formula	space group	case	method	remark	result
Ca2GeS4	No. 11	uniaxial [001] strain of +2.4%, laterally clamped	r²SCAN	-	energy relative to the unstrained cell 3.057 meV/atom; uniaxial stress, positive in tension 1.909 GPa
Ni5FeAs	No. 123	-	PET-OMat-S (machine-learned potential)	-	shear modulus (Hill average) 69.35 GPa; Young's modulus (Hill average) 183.3 GPa; elastic constant C11 229.5 GPa; elastic constant C12 131.6 GPa; elastic constant C13 146.9 GPa; elastic constant C33 229.2 GPa
GaFe3Mn2S8	No. 166	-	HISS	doubtful	calculated band gap 1.45 eV
Al3Au8Mg4Si	No. 221	-	PBEsol	-	calculated band gap 0.00 eV
SnMgKRbTe4	No. 89	-	PBEsol	-	calculated band gap 0.57 eV
AlGaSTeSe	No. 1	P1 configuration, 36% heteroatomic pairs	HSE06	-	density 4.150 g/cm³; mean distance to the nearest neighbour 2.336 Å; lattice constant a 6.912 Å; lattice constant b 8.025 Å; lattice constant c 10.52 Å
Zr2PtPdGa2	P-6m2	-	optB88-vdW	-	density of states within about 0.2 eV of the Fermi level 0.570 states/eV per atom
Ta6Co5Cu	Immm	-	BEEF-vdW	-	density of states within about 0.4 eV of the Fermi level 0.828 states/eV per atom; spin polarisation near the Fermi level 7.61 %; largest spin moment on one atom 1.398 μB
C14H12CoN2O10	No. 2	-	r2SCAN+rVV10	-	magnetic moment 0.08 μB per atom
AuCuCs2Cl2Br4	No. 139	-	TASK	-	calculated smallest direct gap 0.711 eV
SnRh7	No. 225	-	PET-OMat-S (machine-learned potential)	-	lowest optical phonon at the zone centre (negative if imaginary) 97.02 cm⁻¹
Nb3TiTa2C6	No. 156	-	r²SCAN	-	density 7.594 g/cm³; mean distance to the nearest neighbour 2.071 Å; lattice constant a 3.412 Å; lattice constant c 16.49 Å; mean distance from the Nb site to its 4 nearest neighbours 2.087 Å